At the r2SCAN meta-GGA level, hexagonal Ag5Ba (P6/mmm) shows a net magnetic moment of 0.00 μB/atom.
According to r2SCAN+U+rVV10, trigonal ThTe2 (P-3m1) has a net magnetic moment of 0.00 μB/atom.
At the r2SCAN meta-GGA level, monoclinic V3AlO9 (C2/c) shows a net magnetic moment of 0.00 μB/atom.
According to r2SCAN meta-GGA, orthorhombic CoRe3 (Pmmn) (remark: the magnetic order is undecided) has a net magnetic moment of 0.13 μB/atom.
According to r2SCAN+D4, AlTiTe3Cl (P2/m) has a net magnetic moment of 0.00 μB/atom.
According to r2SCAN meta-GGA, monoclinic V12SnMg5O36 (C2/m) has a net magnetic moment of 0.00 μB/atom.
At the r2SCAN meta-GGA level, monoclinic V7Nb3O20 (Cm) (remark: the magnetic order is undecided) shows a net magnetic moment of 0.33 μB/atom.
According to r2SCAN+rVV10, trigonal AlAuCaF10 (P3) has a net magnetic moment of 0.00 μB/atom.